DFT results

At the transition-state theory on r²SCAN+rVV10 level, a single W adatom on W(110) with Ir in a quarter of its top layer (remark: not checked against measurements; the added element's arrangement is assumed; the prefactor is assumed, and may be tenfold off) shows a rate per path of exchange with a surface atom (25 °C) of 6.7e-22 s⁻¹, a rate per path of exchange with a surface atom (100 °C) of 3.8e-15 s⁻¹, a rate per path of exchange with a surface atom (250 °C) of 1.9e-07 s⁻¹ and a rate per path of exchange with a surface atom (400 °C) of 0.0035 s⁻¹.